First-principles data

Crystal; System; Method; Electron affinity [eV]
WTe2; 2D form, uniaxially strained in-plane by +1.6%, normal to a shortest lattice vector; r2SCAN+rVV10; 3.8
MoS2; 2D form, +1.6% in-plane uniaxial strain perpendicular to the shortest lattice vector, other dimensions fixed; PBEsol; 4.3